When the etch step (*Si)2(*SiH)Si(NH2) + HBr(g) → (*Si)2(*SiH)SiBr + NH3(g) (HBr replacing NH2) on Si(100)-2×1 with each dimer capped by one NH$_{2}$ and one H and all NH$_{2}$ aligned along one side of the row (1.18 nm² slab model) is calculated with r²SCAN+rVV10, the length of the new Si-Br bond in the product is 2.28 Å.